Computed values

Compound; Case; Functional; Remark; ¹⁷O quadrupolar coupling constant C_Q [MHz]
low-density a-InGaZnO4 model with ρ = 5.53 g·cm⁻³; "O atom (bonded to 1 In and 2 Ga; 3.51 Å from the defect) at interstitial H (charge -1; as a hydroxyl; nearest metals Ga at 2.3 Å, Ga at 2.4 Å, Ga at 3.0 Å, Ga at 3.0 Å and Ga at 3.1 Å)"; LAK on r²SCAN geometries; "such values missed their lab check; a learned potential made the glass; metals trap two of the electrons, and in HSE06 such forms are almost never as stable as charge +1; includes a lasting rearrangement of the glass"; -3.38